Al4 As4 In3 P3 (space group R3m) (uniaxial strain ∥ [0001]: +0.8%) was studied in DFT-LDA (remark: doubtful: it includes the strain energy of another functional's geometry), where its energy relative to the unstrained cell equals 1.536 meV/atom.